{"compound": "(11-20)-oriented MgHg2STe2 surface", "space_group": "P3m1", "system": "8.9 Å thick film", "method": "HSE", "electron affinity [eV]": 4.1}
{"compound": "MgCdS2 (magnesium cadmium sulfide)", "space_group": "P3m1", "system": "(11-20) facet, 8.2 Å thick film", "method": "HSE", "electron affinity [eV]": 3.5}
{"compound": "HfZrS3Te", "space_group": "Cm", "system": "ultrathin sheet, 3-layer-thick film", "method": "r²SCAN", "remark": "doubtful", "electron affinity [eV]": 5.1}
{"compound": "(010)-oriented Ge2Sb2Se5 surface", "space_group": "Cm", "system": "11.2 Å thick film", "method": "LDA", "electron affinity [eV]": 4.2}
{"compound": "(010)-oriented In3Al2As4Sb surface", "space_group": "Cm", "system": "4.3 Å thick film", "method": "GGA-PBE", "electron affinity [eV]": 3.7}
{"compound": "GeBiSbTe4", "system": "ultrathin sheet", "method": "GGA-PBE", "electron affinity [eV]": 4.2}
{"compound": "(110)-oriented MgCd2ZnS2O2 surface", "space_group": "Amm2", "system": "5.2 Å thick film", "method": "GGA-PBE", "electron affinity [eV]": 4.1}
{"compound": "BiSb3S3Te3", "space_group": "Cm", "system": "ultrathin sheet, 1L", "method": "rev-vdW-DF2", "remark": "doubtful", "electron affinity [eV]": 4.8}
{"compound": "CaV2O6", "space_group": "C2/m", "system": "(110) surface, 3.4 Å film", "method": "GGA-PBEsol", "electron affinity [eV]": 4.5}
{"compound": "(010)-oriented In2AlPAs2 surface", "space_group": "Cm", "system": "8.3 Å thick film", "method": "GGA-PBE", "electron affinity [eV]": 3.9}
{"compound": "(010)-oriented PdSeS surface", "space_group": "P2_1/c", "system": "8.5 Å thick film", "method": "HSE", "electron affinity [eV]": 4.7}
{"compound": "CdHgTe2 (cadmium mercury telluride)", "space_group": "P3m1", "system": "(11-20) facet, 9.2 Å thick film", "method": "HSE", "electron affinity [eV]": 3.8}
{"compound": "Ta2O5 (tantalum oxide)", "space_group": "Cmmm", "system": "(010) facet, 19.4 Å thick film", "method": "r2SCAN+rVV10", "electron affinity [eV]": 4.5, "experiment": "Ta2O5 (phase not stated): electron affinity = 3.3 eV"}
{"compound": "MoW2Te6", "system": "sheet", "method": "HSE", "electron affinity [eV]": 3.4}
{"compound": "InN (indium nitride)", "space_group": "F-43m", "system": "(110) facet, 3.6 Å thick film", "method": "GGA-PBE", "electron affinity [eV]": 4.3, "experiment": "InN (P63mc): electron affinity = 5.8 eV"}
{"compound": "LiOH", "space_group": "P4/nmm", "system": "ultrathin sheet, 1L", "method": "r2SCAN+D3(BJ)", "electron affinity [eV]": 0.7}
{"compound": "NaCuCl2 (sodium copper chloride)", "space_group": "P3m1", "system": "(11-20) facet, 8.1 Å thick film", "method": "HSE", "electron affinity [eV]": 2.1}
{"compound": "Mg2ZnO3 (magnesium zinc oxide)", "space_group": "I4/mmm", "system": "(001) facet, 12.7 Å thick film", "method": "GGA-PBEsol", "electron affinity [eV]": 2.3}
{"compound": "(010)-oriented Ga2AlAsSb2 surface", "space_group": "Imm2", "system": "8.5 Å thick film", "method": "HSE", "electron affinity [eV]": 3.8}
{"compound": "ScCuS2 (scandium copper sulfide)", "space_group": "P3m1", "system": "(11-20) facet, 5.6 Å thick film", "method": "r²SCAN", "electron affinity [eV]": 3.9}
{"compound": "In2SeS", "space_group": "Cm", "system": "ultrathin sheet, 3-layer-thick film", "method": "PBE+D3(BJ)", "electron affinity [eV]": 4.0}
{"compound": "Mg4ZnO5 (magnesium zinc oxide)", "space_group": "Immm", "system": "(010) facet, 4.2 Å thick film", "method": "GGA-PBEsol", "electron affinity [eV]": 2.4}
{"compound": "(010)-oriented monoclinic HfO2 surface", "system": "7.7 Å thick film", "method": "GGA-PBEsol", "electron affinity [eV]": 1.8, "experiment": "HfO2 (phase not stated): electron affinity = 2.7 eV"}
{"compound": "InAlSb2 (indium aluminum antimonide)", "space_group": "R3m", "system": "(11-20) facet, 6.7 Å thick film", "method": "MS2", "electron affinity [eV]": 4.8}
{"compound": "MgZnO2 (magnesium zinc oxide)", "space_group": "P4/mmm", "system": "(110) facet, 4.3 Å thick film", "method": "HSE", "electron affinity [eV]": 2.9}
{"compound": "LiP5 (lithium phosphide)", "space_group": "Pna2_1", "system": "(100) facet, 15.8 Å thick film", "method": "GGA-PBEsol", "remark": "doubtful: the cells may differ in a second way, such as a distortion that only some of them made, so their differences needn't come from the stated change", "electron affinity [eV]": 3.8}
{"compound": "Li2PdO2 (lithium palladium oxide)", "space_group": "Immm", "system": "(010) facet, 7.6 Å thick film", "method": "GGA-PBE", "electron affinity [eV]": 3.2}
{"compound": "Sb2SeTe2", "space_group": "R3m", "system": "ultrathin sheet, 1L", "method": "PBE+D3", "remark": "doubtful", "electron affinity [eV]": 4.0}
{"compound": "(11-20)-oriented Cd5S3SeTe surface", "space_group": "R3m", "system": "8.5 Å thick film", "method": "GGA-PBEsol", "electron affinity [eV]": 4.3}
{"compound": "CrTaO4", "space_group": "I41md", "system": "(110) surface, 4.6 Å film", "method": "r²SCAN", "electron affinity [eV]": 4.7}
{"compound": "(001)-oriented m-ZrO2 surface", "system": "8.0 Å thick film", "method": "GGA-PBEsol", "remark": "doubtful: a label or description may not fit the structure that was computed", "electron affinity [eV]": 3.3, "experiment": "ZrO2 (phase not stated): electron affinity = 2.5 eV"}
{"compound": "Ga3AlN4 (gallium aluminum nitride)", "space_group": "P3m1", "system": "(11-20) facet, 6.3 Å thick film", "method": "HSE06@PBE", "electron affinity [eV]": 3.4}